Calculated properties

| formula | space group | case | functional | remark | result |
|---|---|---|---|---|---|
| BaPbSn<sub>2</sub>O<sub>6</sub> | Amm2 | under biaxial strain of -1% in the (001) plane | DFT-PBEsol | - | energy difference ΔE with respect to the unstrained lattice 2.287 meV per atom; mean biaxial stress (tension positive) -2.451 GPa |
| Cd2Hg3ZnTe6 | Cm | at 4 GPa | DFT-HSE06 | - | unit-cell parameter a 16.58 angstrom; b 4.457 angstrom; c-axis lattice parameter 10.66 angstrom; crystallographic density D<sub>x</sub> 7.258 g/cm³; average nearest-neighbour interatomic distance 2.710 angstrom; avg. NN distance at the Te site (4 neighbors) 2.740 angstrom |
| HfIrNi | Cmcm | - | DFT-r2SCAN | - | V/N 15.6 Å^3/atom |
| KRuO3 | R-3 | +4.5% biaxial strain in the (0001) plane | PBEsol+DMFT | - | max. long-lived d moment (PM state) 0.410 μB; largest instantaneous d-shell moment m<sub>inst</sub> 1.764 μB; mass enhancement m*/m 1.393 |
| ZrTi<sub>5</sub>Sn<sub>2</sub>O | Cm | - | DFT-PBEsol | - | ΔE<sub>f</sub> -0.94 eV per atom |
| LaCdPS | R-3m | - | rev-vdW-DF2 | - | calculated bandgap 0.62 eV |
| SnGe<sub>3</sub>S<sub>2</sub>TeSe | Cm | under 0.5 GPa | DFT-PBEsol | - | unit-cell parameter a 26.71 angstrom; b 3.960 angstrom; c-axis lattice parameter 6.826 angstrom; crystallographic density D<sub>x</sub> 5.611 g/cm³; average nearest-neighbour interatomic distance 2.669 angstrom; shortest Se–X distance (X in the first shell) 2.625 angstrom |
| CClF<sub>3</sub> | Cmc2<sub>1</sub> | under 1.5 GPa | OFR2 | - | calculated bandgap 7.00 eV |
| Ga<sub>3</sub>Al<sub>2</sub>N<sub>2</sub>P<sub>3</sub> | Cm | - | SevenNet-0 (machine-learned potential) | - | V/N 17.0 Å^3/atom |
| Zr4Mo3 | C2/m | - | PET-OMat-S (machine-learned potential) | - | lowest Γ-point phonon frequency excluding acoustic modes (imaginary reported as negative) 110.4 cm^-1 |
| Zn<sub>3</sub>CdSn<sub>2</sub>O<sub>6</sub> | P4mm | - | rev-vdW-DF2 | - | calculated bandgap 0.00 eV |
| ordered Si<sub>0.5</sub>Sn<sub>0.5</sub> | F-43m | - | DFT-r2SCAN | - | strong-absorption onset (α = 10 μm⁻¹) 1.777 eV; reflectance at 589 nm 47.07 %; n at 589 nm 4.798; imaginary refractive index (589 nm) 1.627; n at 193 nm 0.720; imaginary refractive index (193 nm) 2.354 |
| Mo<sub>3</sub>Mn<sub>5</sub> | P4/mmm | - | MVS | doubtful | calculated bandgap 0.00 eV |
| Li3SbSe4 | I4/mmm | - | mBEEF | - | ΔE<sub>f</sub> -0.69 eV per atom |
| BaAgCuSb2 | P4/nmm | - | HSE12 | - | V/N 25.3 Å^3/atom |
| SrCaCu<sub>2</sub>O<sub>4</sub> | I4/mmm | - | r2SCAN+D3(BJ) | doubtful: it includes the strain energy of another functional's geometry | ΔE<sub>f</sub> -2.01 eV per atom |